Computed values

NH$_3$ on clean Ni(111) (coverage 1.20 per nm², intact) was studied in r²SCAN+rVV10, where its q$_{ads}$ (Bader, net) equals 0.12 e, its adsorption-induced work function change equals -1.06 eV and its magnitude of the net Hirshfeld spin moment on the adsorbate equals 0.02 μ_B. Within r²SCAN+rVV10, H2O adsorbed on bare α-Al2O3(1-102) (coverage 0.82 per nm², intact) is found to have a q$_{ads}$ (Bader, net) of -0.06 e and a vacuum-level change caused by the adsorbate of -0.34 eV. O$_3$ on an a-HfO$_2$ slab with a surface density of 6.7 F per nm² (coverage 0.84 per nm², intact) was studied in r²SCAN+rVV10 (remark: the gap nearly closes, so it's sensitive to the cell and method; one small patch, and a learned potential made the glass; the surface is metastable, as it has a lower form), where its q$_{ads}$ (Bader, net) equals -0.43 e, its vacuum-level change caused by the adsorbate equals 0.18 eV and its magnitude of the net Hirshfeld spin moment on the adsorbate equals 0.51 μ_B. Within r²SCAN+rVV10, TaF$_5$ on am-SiO$_2$ with a surface OH concentration of 4.1×10¹⁴ cm⁻² (coverage 0.69 per nm², intact) (remark: one small patch, and a learned potential made the glass; the surface is metastable, as it has a lower form) is found to have a q$_{ads}$ (Bader, net) of -0.09 e and a vacuum-level change caused by the adsorbate of 0.42 eV. SiH$_2$Cl$_2$ adsorbed on bare rutile-phase SnO$_2$(110) (coverage 0.78 per nm², intact) was studied in r²SCAN+rVV10 (remark: at best metastable, as a reacted form is lower in r2SCAN+rVV10), where its q$_{ads}$ (Bader, net) equals 0.13 e and its vacuum-level change caused by the adsorbate equals -0.92 eV. Hf(N(CH3)2)2 adsorbed on Hf/N-terminated HfN(100) was studied in rev-vdW-DF2 (remark: the program warned about an electronic state), where its total net Bader charge summed over the adsorbate atoms equals -0.35 e, its adsorption-induced work function change at a coverage of one adsorbate per 1.03 nm² equals -0.24 eV and its top harmonic vibrational frequency of the adsorbed species equals 2992 cm^-1. CHCCCHC adsorbed on Si-terminated C49-TiSi2(021) (axes a < c < b) was studied in rev-vdW-DF2 (remark: the surface itself rearranges), where its total net Bader charge summed over the adsorbate atoms equals -4.12 e, its adsorption-induced work function change at a coverage of one adsorbate per 1.36 nm² equals -0.22 eV and its top harmonic vibrational frequency of the adsorbed species equals 3024 cm^-1. CO adsorbed on a (0001) ruthenium surface already carrying 5.9 CO per square nanometer (1.02 nm² cell) was studied in rev-vdW-DF2, where its total net Bader charge summed over the adsorbate atoms equals -0.21 e, its work function change upon adsorption, ΔΦ equals 0.10 eV and its top harmonic vibrational frequency of the adsorbed species equals 1963 cm^-1. atomic H on O-precovered Ir(111) (7.8 O/nm²) (1.03 nm² cell) was studied in rev-vdW-DF2, where its total net Bader charge summed over the adsorbate atoms equals -0.04 e, its work function change upon adsorption, ΔΦ equals 0.04 eV and its top harmonic vibrational frequency of the adsorbed species equals 2118 cm^-1. Within rev-vdW-DF2, cyclo-CH$_2$CH$_2$CH$_2$CH$_2$CH_ads at the Al/Rh-terminated RhAl(110) surface is found to have a total net Bader charge summed over the adsorbate atoms of -0.22 e, an adsorption-induced work function change at a coverage of one adsorbate per 1.01 nm² of -0.51 eV and a top harmonic vibrational frequency of the adsorbed species of 2992 cm^-1. MoO$_2$Br on Mo(110) with 10.7 preadsorbed O atoms per nm² (1.12 nm² cell) was studied in rev-vdW-DF2 (remark: the layer rearranges into a higher form than its reference, and a lower one may exist; the layer has a lower arrangement that the search missed), where its total net Bader charge summed over the adsorbate atoms equals -1.09 e, its work function change upon adsorption, ΔΦ equals -0.05 eV and its top harmonic vibrational frequency of the adsorbed species equals 620 cm^-1. SiMe2(NMe2)2 adsorbed on Si0.5Ge0.5(100)-(2×1), with one H on each dimer atom (coverage 0.82 per nm², intact) was studied in r²SCAN+rVV10 (remark: one random arrangement of the alloy), where its q$_{ads}$ (Bader, net) equals -0.01 e and its vacuum-level change caused by the adsorbate equals -0.21 eV. SiCH3 adsorbed on Ni/Si-terminated NiSi(111) was studied in rev-vdW-DF2, where its total net Bader charge summed over the adsorbate atoms equals 0.16 e, its adsorption-induced work function change at a coverage of one adsorbate per 1.16 nm² equals -0.26 eV and its top harmonic vibrational frequency of the adsorbed species equals 3032 cm^-1. TiBr$_4$ on clean W(110) (coverage 0.88 per nm², intact) was studied in r²SCAN+rVV10 (remark: partly dissociated, with a bond stretched by over 18%; at best metastable, as a reacted form is lower in r2SCAN+rVV10), where its q$_{ads}$ (Bader, net) equals -1.13 e and its adsorption-induced work function change equals -0.79 eV. H$_2$* on Rh(111) at an acac precoverage of 2.5 nm⁻² (1.57 nm² cell, acac: acetylacetonate) was studied in rev-vdW-DF2, where its total net Bader charge summed over the adsorbate atoms equals 0.04 e, its work function change upon adsorption, ΔΦ equals -0.04 eV and its top harmonic vibrational frequency of the adsorbed species equals 2482 cm^-1. Within r²SCAN+rVV10, H$_2$ on defective single-layer MoS$_2$ (unsupported), with 1 in 16 S sites of the top S layer vacant (coverage 0.72 per nm², intact) (remark: at best metastable, as a reacted form is lower in r2SCAN+rVV10) is found to have a q$_{ads}$ (Bader, net) of 0.00 e and a vacuum-level change caused by the adsorbate of 0.00 eV.